crystal  space group  case  method  result
hexagonal LaHg2 intermetallic  P6/mmm  -  CHGNet 0.3.0 (machine-learned potential)  min. optical phonon freq. at Γ (imag. as negative) 13.91 cm⁻¹
gallium monosulfide  -  two-dimensional (2D) nanosheet, uniaxial strain εyy = -0.5%, y in-plane and ⊥ shortest lattice vector  RPBE  min. optical phonon freq. at Γ (imag. as negative) 62.77 cm⁻¹
CuAu-ordered In0.5Ga0.5Sb  -  -  PBE  min. optical phonon freq. at Γ (imag. as negative) 43.93 cm⁻¹
MnSe  P63/mmc  +1.5% biaxial strain in the (10-10) plane, other dimensions held  PBEsol  min. optical phonon freq. at Γ (imag. as negative) 85.25 cm⁻¹
α-PbO2-type titanium(IV) oxide  -  -  PET-MAD-S 1.6 (machine-learned potential)  min. optical phonon freq. at Γ (imag. as negative) 126.7 cm⁻¹
tetragonal CaSnO2S  P4/mmm  -  PBEsol  min. optical phonon freq. at Γ (imag. as negative) -224.9 cm⁻¹
trigonal ordered CdSe0.25Te0.75  P3m1  +2% biaxial (0001) strain at constant perpendicular cell length  PBE  min. optical phonon freq. at Γ (imag. as negative) 23.31 cm⁻¹
Y4IrCuZn2  R-3m  -  PBEsol  min. optical phonon freq. at Γ (imag. as negative) 71.31 cm⁻¹
MgZn2O3  P3m1  -0.75% biaxial strain in the (0001) plane  rigid-ion Morse (force field)  min. optical phonon freq. at Γ (imag. as negative) 78.42 cm⁻¹
trigonal CsTlHfF6 (cesium thallium hafnium fluoride)  P3m1  -  PBEsol  min. optical phonon freq. at Γ (imag. as negative) 20.83 cm⁻¹; ⟨ε∞⟩ 2.634
Mg4CdO5  Immm  at 8 GPa  SevenNet-l3i5+D3(BJ) (machine-learned potential)  min. optical phonon freq. at Γ (imag. as negative) 102.6 cm⁻¹
orthorhombic RuTaO4 (ruthenium tantalum oxide)  Cmmm  -  SevenNet-0 (machine-learned potential)  min. optical phonon freq. at Γ (imag. as negative) 43.74 cm⁻¹
rhombohedral ordered Hg0.75Zn0.25S0.25Se0.75  R3m  -  PET-OMat-S (machine-learned potential)  min. optical phonon freq. at Γ (imag. as negative) 20.31 cm⁻¹
tetragonal palladium diarsenide  I4/mmm  +2.4% biaxial (001) strain at constant perpendicular cell length  vdW-DF-cx  min. optical phonon freq. at Γ (imag. as negative) -46.47 cm⁻¹
scheelite SrWO4  I41/a  -  PBE  min. optical phonon freq. at Γ (imag. as negative) 74.28 cm⁻¹
rhombohedral RbKSn2O3 (rubidium potassium tin oxide)  R-3m  (0001) in-plane biaxial strain of +1%  SevenNet-0+D3(BJ) (machine-learned potential)  min. optical phonon freq. at Γ (imag. as negative) 25.59 cm⁻¹
HfAu2  I4/mmm  at 8 GPa  r2SCAN  min. optical phonon freq. at Γ (imag. as negative) 107.1 cm⁻¹
hexagonal B3N2P  P-6m2  -  rev-vdW-DF2  min. optical phonon freq. at Γ (imag. as negative) -396.5 cm⁻¹
orthorhombic ordered Sn0.5Ge0.5O2  Cmmm  uniaxial [100] strain of +4.5%  PET-MAD-S 1.6 (machine-learned potential)  min. optical phonon freq. at Γ (imag. as negative) 150.5 cm⁻¹
2H-silver cobaltite  -  (0001) in-plane biaxial strain of +2.25%  r2SCAN  min. optical phonon freq. at Γ (imag. as negative) 39.15 cm⁻¹
GaAlCO  P3m1  +1.2% uniaxial strain along [0001]  PBEsol  min. optical phonon freq. at Γ (imag. as negative) 152.3 cm⁻¹
AlB2-type magnesium diboride  -  uniaxial [1-100] strain of +3%  r2SCAN  min. optical phonon freq. at Γ (imag. as negative) 324.0 cm⁻¹
tetragonal ordered InP0.25Sb0.75  P-4m2  -  PET-MAD-S 1.6 (machine-learned potential)  min. optical phonon freq. at Γ (imag. as negative) 40.84 cm⁻¹
monoclinic silicon(IV) sulfide  P21/c  (100) in-plane biaxial strain of +1.5%  PBE+D3(BJ)  min. optical phonon freq. at Γ (imag. as negative) 79.94 cm⁻¹
rhombohedral ordered Cd0.5Hg0.5CS3  R-3  -  PET-OMat-S (machine-learned potential)  min. optical phonon freq. at Γ (imag. as negative) -71.73 cm⁻¹
cubic LiAgGa2 intermetallic  Fm-3m  -  vdW-DF2  min. optical phonon freq. at Γ (imag. as negative) 75.38 cm⁻¹
rhombohedral manganous chloride  R-3m  constrained to the NiCl2 lattice  LDA  min. optical phonon freq. at Γ (imag. as negative) 165.8 cm⁻¹
monoclinic YAlN2 (yttrium aluminum nitride)  C2/m  -  r2SCAN  min. optical phonon freq. at Γ (imag. as negative) -71.63 cm⁻¹
tetragonal Pb2SnHfO6 (lead tin hafnium oxide)  P4mm  -  SevenNet-l3i5 (machine-learned potential)  min. optical phonon freq. at Γ (imag. as negative) -72.61 cm⁻¹
rhombohedral V2CSi  R-3m  -  PET-OMat-S (machine-learned potential)  min. optical phonon freq. at Γ (imag. as negative) 147.7 cm⁻¹
rhombohedral Zn3Al2O6 (zinc aluminum oxide)  R3m  -  SevenNet-l3i5 (machine-learned potential)  min. optical phonon freq. at Γ (imag. as negative) 61.83 cm⁻¹
trigonal GeSi2  P-3m1  (0001) in-plane biaxial strain of +3.6%  PBE  min. optical phonon freq. at Γ (imag. as negative) 72.15 cm⁻¹